DFT-PBE predicts that a phosphorus-on-sulfur substitution (P(S)) (next to 1 Pd and 3 Pt) in orthorhombic PdPtS2 (space group Pmmm, No. 47) (8.33% P doping) has a lattice constant a of 3.531 Å, a lattice constant b of 6.175 Å, a unit cell dimension c of 10.54 Å, an average distance from the impurity site to the 4 nearest atoms of 2.301 Å and a relative change in mean atomic volume of 0.141 %. DFT (r2SCAN) predicts that the (001) surface of Ti2VC3 (space group Immm) (4.5 Å film) has a theoretical electronic band gap of 0.0 eV. rev-vdW-DF2 predicts that cubic MgO(110) (space group Fm-3m, No. 225) (t_film = 7.4 Å) has a CBM depth below vacuum of 3.1 eV. Experiment gives MgO (Fm-3m) an electron affinity of 1 eV. MACE-MPA-0 (machine-learned potential) predicts that monoclinic ordered Ga0.5Al0.5As0.75P0.25 (space group Pm, No. 6) has an energy of mixing ΔE_mix (reference states: GaAlAs2 and GaAlP2, both in space group Pmc21) of 2.109 meV per atom.